First-principles data

compound, symmetry, system, functional, remark, result
Zn2SSe, "P3m1, #156", under biaxial strain of +3% in the (11-20) plane, PBEsol, -, directionally averaged hole effective mass (harmonic mean) 0.311 mₑ; strain energy 13.76 meV per atom; mean in-plane stress σ∥ (positive = tensile) 3.728 GPa
cubic barium zirconate, "Pm-3m, #221", +2.4% axial strain along [111] at fixed cross-section, PBEsol, doubtful, directionally averaged hole effective mass (harmonic mean) 1.191 mₑ
Pt4P7Sb, "R3, #146", -, PBEsol, -, directionally averaged hole effective mass (harmonic mean) 0.214 mₑ
PbSrPt2O6, "P-6m2, #187", -, LAK, doubtful, directionally averaged hole effective mass (harmonic mean) 2.235 mₑ
CdZnSn2O6, R3, +3% shear strain between [11-20] and [0001], PBE, doubtful, directionally averaged hole effective mass (harmonic mean) 2.340 mₑ
Ba2AlNbO6, Fm-3m, -, PBE, doubtful, directionally averaged hole effective mass (harmonic mean) 1.469 mₑ
HfSeS, P-3m1, -, r2SCAN+rVV10, -, directionally averaged hole effective mass (harmonic mean) 0.284 mₑ
Ba2PbHfO6, "P4/mmm, #123", -, r2SCAN+rVV10, doubtful, directionally averaged hole effective mass (harmonic mean) 1.488 mₑ